First-principles data

Q: What does DFT (PBEsol) give for monoclinic ZnP2?
A: The formation energy is -0.24 eV per atom.
As measured, ZnP2 (phase not stated) has a formation enthalpy of -101.7 kJ/mol, or -0.3513 eV/atom (298 K, relative to white phosphorus).